LDA gives V₄Co₇Ge₆ in Im3̄m (using the Ti₄Co₇Ge₆ cell parameters) a density of states within about 0.4 eV of the Fermi energy of 1.108 states/eV per atom, a spin polarization around the Fermi energy of 34.34 % and a maximum site-projected spin moment of 0.765 μ_B. PBE+D3(BJ) gives chalcopyrite-type zinc tin diphosphide (uniaxially strained by +1.5% along [001]) a strain energy of 1.098 meV/atom and a σ (uniaxial, tension positive) of 1.080 GPa. r²SCAN+D3(BJ)-ATM gives dipotassium trisulfide in Cmc2₁ a lowest Γ-point phonon frequency excluding acoustic modes (imaginary reported as negative) of 63.28 1/cm, an average high-frequency dielectric constant of 3.841 and a long-wavelength index of refraction (isotropic average) of 1.960. PW91 predicts that Sr2SnTiO6 in Pmm2 has an E_f of -2.77 eV per atom. HSE06@PBE predicts that Ga₃PAs₂ in Cm (uniaxially strained by -1% along [010]) has a calculated E_gap of 1.33 eV. HSE06@PBE gives beta-trigermanium tetranitride in P6₃/m (biaxially strained by +0.5% in the (0001) plane) a calculated smallest valence-to-conduction band gap at the same k-point of 3.483 eV. rev-vdW-DF2 gives SnSSe in R3m a volume per atom of 26.1 A^3/atom. PBE predicts that TiPdGe in P6̄2m has a calculated E_gap of 0.00 eV.